Simulation summary

- decomposition of adsorbed MoOCl₂ to adsorbed MoCl₂ and adsorbed O on the silicon-terminated (10-11) face of hexagonal MoSi₂: rev-vdW-DF2 (remark: this method puts whole depositions too far uphill; a bond is so stretched that an adsorbate may be little more than its pieces) reaction energy (each species adsorbed separately) 0.27 eV